Calculations on Pd4SnPbGe2 (Cc) with DFT-LDA yield a mean distance from Sn to its 8 nearest neighbours of 2.831 Å and a mean distance from Pb to its 8 nearest neighbours of 2.898 Å.